DFT results

Crystal & Space group & Theory & Result \\
\hline
Se1 Te7 Zn8 & P3m1 & r²SCAN & formation energy from the elements -0.58 eV/atom \\
Ca3 O6 Sc2 & I4/mmm & GGA-PBEsol & me* 1.49 m₀ \\